S₃Se₃Sn₄Zn₂ (C2/m) by AM05 -> electronic density of states near the Fermi level (within about 0.4 eV) 0.102 states/eV per atom